DFT results

BEEF-vdW on rescaled rev-vdW-DF2 geometries run on surface-bound atomic fluorine on ruthenium (10-11), 1.5 F atoms per nm², energetically preferred site (remark: the same calculation in rev-vdW-DF2 missed its lab check on pure metals) finished: F adsorption energy relative to gas-phase HF − ½ H2, negative when exothermic = -0.53 eV
r2SCAN+rVV10 run on one CO molecule on unsupported graphene containing a single-hexagon pore of six vacant sites (remark: r2SCAN+rVV10 missed its lab check on the few such cases measured; the molecule can also react with the sheet) finished: E_ads (physisorption, negative = bound) = -0.140 eV